DFT results

* interstitial H near a-SiO2 on a-InGaZnO4, model 2, site in a-SiO2 at 1.5 Å from interface no. 1, coordinated by 1 O in the +1 state and by 1 O in the -1 state: HSE (remark: one site in one model; the H stays a proton, with its electrons on the stack's own atoms) net spin moment of the cell at charge -1 0.00 Bohr magnetons, shortest bond distance from the H atom, to a neighbouring O, charge state -1 0.964 Å, intrinsic atomic orbital (IAO) partial charge of H in charge state -1 0.43 e